| crystal | symmetry | theory | computed excess of the least direct gap over the band gap, by the optimally tuned hybrid [eV] |
|---|---|---|---|
| triclinic As$_4$BrC$_{12}$F$_{31}$N$_{12}$ | #1 | an optimally tuned hybrid (PBE-based, with a spin-orbit correction) | 0.00 |
| BaAu2SnS4 | C2221 | an optimally tuned hybrid (PBE-based, with a spin-orbit correction) | 0.32 |
| skutterudite Ir$_2$S$_3$Sn$_3$ | - | an optimally tuned hybrid (PBE-based, with a spin-orbit correction) | 0.00 |
| tetragonal Be$_3$MgTe$_4$ | #121 | an optimally tuned hybrid (PBE-based, with a spin-orbit correction) | 0.00 |
| orthorhombic H$_2$Na$_2$TeZn | #62 | an optimally tuned hybrid (PBE-based, with a spin-orbit correction) | 0.33 |
| AgCd2GaSe2S2 | Cm | an optimally tuned hybrid (PBE-based, with a spin-orbit correction) | 0.00 |
| orthorhombic F$_2$HInK$_2$S$_2$ | #20 | an optimally tuned hybrid (PBE-based, with a spin-orbit correction) | 0.08 |
| Lu2GeO5 | C2/c | an optimally tuned hybrid (PBE-based, with a spin-orbit correction) | 0.00 |
| tetragonal AlCsSi$_4$Te$_{10}$ | #82 | an optimally tuned hybrid (PBE-based, with a spin-orbit correction) | 0.05 |
| orthorhombic AlGaN$_2$ | #26 | an optimally tuned hybrid (PBE-based, with a spin-orbit correction) | 0.00 |
| tetragonal As$_2$BeSi | #115 | an optimally tuned hybrid (PBE-based, with a spin-orbit correction) | 0.27 |
| trigonal O$_9$Ta$_2$Zn$_4$ | #165 | an optimally tuned hybrid (PBE-based, with a spin-orbit correction) | 0.07 |